DFT results

- rhombohedral sodium holmium selenide (NaHoSe2) [R-3m], electron transport: HSE06 Seebeck coefficient at 600 K (doping 1e+18 per cm³) -611 μV/K, Seebeck coefficient at 600 K (doping 1e+19 per cm³) -413 μV/K, Seebeck coefficient at 600 K (doping 1e+20 per cm³) -222 μV/K, Seebeck coefficient at 600 K (doping 1e+21 per cm³) -76 μV/K
- MgZn2F6 [P-31m], holes: HSE06 + spin-orbit coupling Seebeck coefficient at 600 K (doping 1e+18 per cm³) 812 μV/K, Seebeck coefficient at 600 K (doping 1e+19 per cm³) 614 μV/K, Seebeck coefficient at 600 K (doping 1e+20 per cm³) 417 μV/K, Seebeck coefficient at 600 K (doping 1e+21 per cm³) 230 μV/K